{"formula": "rhombohedral Pd4W", "sg": "R-3m", "xc": "r2SCAN", "density of states within about 0.4 eV of the Fermi energy [states/eV per atom]": 1.062}
{"formula": "orthorhombic AlAg5", "sg": "Pmmn", "case": "Ge atom occupying an Al lattice site (GeAl), 1 out of 4", "xc": "HSE06", "density of states within about 0.4 eV of the Fermi energy [states/eV per atom]": 0.248}